Computed values

compound & symmetry & case & functional & ionization energy [eV] \\
\hline
CaWO4 & I41/a & (101) surface, 4.7 Å film & DFT-HSE06 & 8.31 \\
AgHgRbTe2 (100) & C2/m, #12 & film thickness 20.6 Å & DFT-r2SCAN & 4.06 \\
AgFRaS (100) & P4/nmm, #129 & film thickness 8.6 Å & revTPSS & 4.01 \\
Cd3Mg2Se2Te3 (010) & Imm2, #44 & film thickness 8.9 Å & DFT-HSE06 & 6.09 \\
ordered AlAs0.6Sb0.4 (100) & Imm2, #44 & film thickness 8.3 Å & DFT-PBEsol & 5.18 \\
ordered In0.5Ga0.5Sb (010) & Pmc21, #26 & film thickness 7.7 Å & DFT-PBEsol & 4.51 \\
Cs2TlSb & Imm2 & (010) surface, 9.4 Å film & DFT-PBEsol & 2.27 \\
AlAsIn2N2 (100) & Imm2, #44 & film thickness 9.2 Å & r2SCAN+SOC & 5.30 \\
GaAl2N3 & - & (010) film, about 14 Å thick ({110} on the underlying cubic axes), with B for the outermost Al & DFT-HSE06 & 6.52 \\
Ba2Sn3O8 & C2/m & (110) surface, 5.7 Å film & optPBE-vdW & 5.04 \\
HfIn2O7Si (010) & Cm, #8 & film thickness 8.8 Å & DFT-PBEsol & 6.95 \\
B2C8HgN8 & P-3m1, #164 & 2D slab, 1 layer thick & HSE06+D3 & 10.69 \\
CaO2 & - & (001)-oriented slab, around 14 angstroms thick, outermost calcium swapped out for barium & DFT-HSE06 & 2.13 \\
BrCuINa (11-20) & P3m1, #156 & film thickness 8.7 Å & AM05 & 4.43 \\
BeO (0001) & P63/m, #176 & film thickness 8.3 Å & DFT-r2SCAN & 7.72 \\
Na2ZnSiSe4 & I-4 & (100) surface, 6.7 Å film & HISS & 6.54 \\